Computed values

Crystal & Symmetry & Case & Functional & Seebeck coefficient at 300 K (doping 1e+18 per cm³) [μV/K] & Seebeck coefficient at 300 K (doping 1e+19 per cm³) [μV/K] & Seebeck coefficient at 300 K (doping 1e+20 per cm³) [μV/K] \\
\hline
Li$_{2}$In$_{2}$GeS$_{6}$ & Cc & conduction electrons & HSE06 with spin–orbit coupling & -387 & -198 & -63 \\